- Be2Nb [P6/mmm]: PET-MAD-S 1.6 (machine-learned potential) lowest zone-centre optic mode frequency (negative when imaginary) 436.2 cm⁻¹